Computed values

## Sc4PdGa3 (P4/mmm), neutral Pd-on-Sc antisite (8-fold site), 32-atom cell, from the pure elements
GGA-PBEsol results
formation energy: 0.19 eV

## Cs2BiF6(10-10) (P-3m1, trigonal), 11.2-Å-thick slab
LDA results
remark: doubtful: it includes the strain energy of another functional's geometry
specific surface energy: 0.22 J/m2

## Li4MgZnCd2As4 (I-42m)
HSEsol results
average electron effective mass: 0.10 m0

## strontium zinc oxide (SrZnO2) (R-3m, rhombohedral), P_O defect, on 1 of 14 sublattice sites
r²SCAN results
substitutional energy: 5.10 eV

## MgHgSe2 (P2_1/m, monoclinic), neutral Va_Mg defect, 32-atom cell, chemical potentials of the pure elements
HSE06 results
remark: doubtful: it includes the strain energy of another functional's geometry
formation energy: 4.95 eV

## scandium vanadate (ScVO4) (Cmcm, orthorhombic)
GGA-PBEsol results
remark: doubtful
hole effective mass (harmonic mean over directions): 1.921 m0

## Y4Rh3Pt (P4/mmm), Pd substituting for Pt, 1 in 4
OFR2 results
D(E) averaged from about 0.4 eV below to about 0.4 eV above EF: 0.496 states/eV per atom

## Cu4Al4S4Te3Se (Pm)
LDA results
remark: doubtful: it includes the strain energy of another functional's geometry
formation energy: -0.54 eV atom⁻¹

## Ag2CdP2S6 (C2/c, monoclinic), 2D form, 2 monolayers
r2SCAN+D3(BJ) results
average electron effective mass: 0.21 m0

## TaIrCu2Ni2 (Imm2, orthorhombic)
LAK results
remark: doubtful: it includes the strain energy of another functional's geometry
enthalpy of mixing ΔH_mix from the F-43m end members TaIrCu4 and TaIrNi4: 23.11 meV/atom

## Zr2Nb2CN (P4mm, tetragonal), neutral C_N defect, 24-atom cell, chemical potentials of the pure elements
GGA-PBEsol results
formation energy: 1.22 eV

## BaThP2O8 (C2/c, monoclinic), neutral Va_Th defect, supercell of 48 atoms
r2SCAN+D4 results
net spin magnetic moment per cell: 4 μ_B
largest atomic spin magnetic moment: 0.512 μ_B

## Au4Ag4Sn (I4/mmm), (110) surface, 18.9 Å film
HSE06 results
remark: doubtful
D(E) averaged from about 0.2 eV below to about 0.2 eV above EF: 0.238 states/eV per atom

## NaHgF3(11-20) (R3c, rhombohedral), 8.8-Å-thick slab
r2SCAN+D3(BJ)-ATM results
electron affinity (EA): 4.91 eV

## CaNiPN, (100) film, about 7 Å thick (on the ordered crystal's own axes), with Pb for the outermost Ca
PBEsol+DMFT results
largest local d moment surviving at long times in the paramagnet: 0.034 μ_B
max. instantaneous d moment: 0.807 μ_B
mass enhancement factor: 1.038

## Ba3SrCa2 (P4/mmm), (110) surface, 13.2 Å film
HSE06 results
D(E) averaged from about 0.2 eV below to about 0.2 eV above EF: 1.076 states/eV per atom